DFT results

With r2SCAN+rVV10, we obtain for Y2O (P-3m1) (on the lattice of Sc2O) a density of states N(E) averaged over approximately E_F ± 0.2 eV of 0.789 states/eV per atom and a ⟨v_F⟩ of 2.578 10⁵ m/s.